DFT results

Ti on the Al site at the Σ3 (112)[11̄0] symmetric tilt grain boundary of CsCl-type NiAl, 4.98 solute atoms per nm² by r²SCAN => shortest Ti-Ni distance 2.44 Å, shortest Ti-Al distance 2.85 Å, expansion normal to the boundary, relative to the clean one 0.04 Å